Calculated properties

formula; symmetry; system; method; remark; result
SiHI2 adsorbed on Ni-terminated δ-Ni2Si(100) (axes b < a < c) precovered with 15.3 Si per nm²; -; 1.05 nm² cell; rev-vdW-DF2; -; "q_ads (Bader) -0.20 e; adsorption-induced work function shift Δφ 0.15 eV; maximum harmonic vibrational wavenumber of the adsorbate 2070 cm^-1"
HfO2 (polar orthorhombic, No. 29) doped with Y and Mo on 6.25% and 3.12% of the cation sites respectively; -; 0 GPa, Hf29Y2MoO64 quasirandom supercell, single configuration, single domain, 1-axis on the long axis, 3-axis on the polarization vector as defined from cubic fluorite; r2SCAN; not checked against measurements; "C44 92 GPa; C55 84 GPa; C66 126 GPa"
amorphous ZnSnO3; -; one Ne atom; r2SCAN+rVV10; "not checked against measurements; a learned potential made the glass; in some cells the energy may include a settling of the glass, or a lower site may be missing"; "solution energy at the most stable site (relative to the free gas, negative if bound, median of 3 cells) 0.45 eV; energy of solution from the free gas into the most stable site, zero-point energy included (negative if bound, median of 3 simulation cells) 0.49 eV"
reaction Al(N(CH3)2)2* → Al(N(CH3)2)* + N(CH3)2* on Al/Cu-terminated η2-CuAl(001) (axes b < c < a); -; -; RPBE//rev-vdW-DF2; the barrier may be too low, as DFT didn't follow the whole path; reaction barrier measured from the adsorbed reactant 1.12 eV
interstitial F in amorphous In-Ga oxide (In:Ga = 1:5); -; at a site where it rests at charge -1 as a fluoride ion, with F bonded to Ga at 2.08 Å, Ga at 2.09 Å, Fermi level at the conduction band minimum, against ½F2; r2SCAN; "a learned potential made the glass; not checked against measurements; one site in one model; includes a lasting rearrangement of the glass"; charged-state formation energy (q = -1) -3.42 eV
amorphous In-Zn-O with In:Zn = 1:3; -; O atom (bonded to 2 In and 2 Zn at 1.98 to 2.22 Å), pristine structure from quench run 5; r2SCAN; "such values missed their lab check; a learned potential made the glass"; "¹⁷O C_Q -1.72 MHz; quadrupole asymmetry parameter η 0.54"
wurtzite GaN; No. 186; Ca–Ga complex (Ca_{Ga}–Ga_{i}), charge 0, atom: N with 3 Ga at 1.89 Å and 1 Ca at 2.21 Å, 2.2 Å from the defect; r2SCAN ΔSCF; such values missed their lab check; "N 1s core-level binding energy shift from the defect-free crystal -0.92 eV; initial-state N 1s binding-energy shift with respect to the pristine crystal -1.04 eV; core-hole screening component of the nitrogen 1s XPS chemical shift vs. the defect-free crystal 0.12 eV"
Ta at the coincidence interface of Rh(111) with β-Si3N4(0001); -; substituting for Rh 0.9 Å from the interface plane, one solute atom per 1.56 nm², matched at 25:3 surface cells, rotated by 30°, Si3N4 strained by 2% and 2%; r2SCAN; "not checked against measurements; an idealized interface, with no sites tried inside the Si3N4"; segregation energy relative to a substitutional site in bulk Rh (negative = favorable segregation) -0.55 eV